According to r²SCAN, Ti5PtSb3 (P6_3/mcm, No. 193) has a zz component of the Pt electric-field-gradient tensor in its principal axis system of -14.0 ×10²¹ V/m² and an asymmetry parameter η of the Pt EFG tensor of 0.00. At the r²SCAN level, PdPt2AgB (P4/mmm, No. 123) shows a zz component of the Pd electric-field-gradient tensor in its principal axis system of 2.19 ×10²¹ V/m², an absolute value of eQV_zz/h at the palladium nucleus of 35.0 MHz, a highest Pd NQR frequency of 10.5 MHz, a zz component of the Pt electric-field-gradient tensor in its principal axis system of -11.1 ×10²¹ V/m² and an asymmetry parameter η of the Pt EFG tensor of 0.17.